Computed values

We ran RPBE ΔSCF on r²SCAN+rVV10 geometries on a C atom (in C8H13Pt; bonded to 3 H and Pt; one of 2 alike) of the adsorbed product of the step Pt(MeCp)Me3 → Pt(MeCp)Me2* + Me* on Ru(0001)-p(2×2)-O (θ = 1/4, hcp sites) (coverage 0.99 per nm²) (remark: not checked against measurements; the product may have lower forms) and found that its C 1s XPS chemical shift vs. C bonded to 3 H and Pt in gas-phase (MeCp)PtMe3 (adsorbate-free surface work function added) is -0.59 eV.

We ran PBEsol ΔSCF on r²SCAN+rVV10 geometries on a C atom (in C6H15O3Si; bonded to H, O and C, and to Si of the surface) of reacted Si(OEt)4 (split into C6H15O3Si (on Si) and C2H5O (on Si)) on bare Si(100), with buckled dimers (p(2×2)) (coverage 0.85 per nm²) (remark: not checked against measurements; other products may be lower) and found that its core-level C 1s binding-energy shift (relative to C bonded to 2 H, O and C in gaseous Si(OEt)4) is -0.82 eV.

We ran HSE06 ΔSCF on r²SCAN+rVV10 geometries on a C atom (in C10H24MoN3; bonded to 3 H and N; one of 2 alike) of the adsorbed product of the step O-H* + Mo(NtBu)2(NMe2)2 → O-Mo(NtBu)2(NMe2)* + HNMe2 on α-cristobalite SiO2(101) with 4.9 single silanols per nm² (coverage 0.61 per nm²) (remark: not checked against measurements; the product may have lower forms) and found that its core-level C 1s binding-energy shift (relative to C bonded to 3 H and N in gaseous Mo(NtBu)2(NMe2)2) is 0.47 eV.

When a C atom (in CH3Ga; bonded to 3 H and Ga) of reacted GaMe3 (split into CH3Ga (on Ir) and 2 × CH3 (on Ir)) on O-covered Ir(111) (0.25 ML, fcc sites, 2×2) (coverage 0.98 per nm²) is calculated with PBEsol ΔSCF on r²SCAN+rVV10 geometries (remark: not checked against measurements; other products may be lower), the ΔBE(C 1s) vs. C bonded to 3 H and Ga in GaMe3(g) (adsorbate-free surface work function added) is -0.15 eV.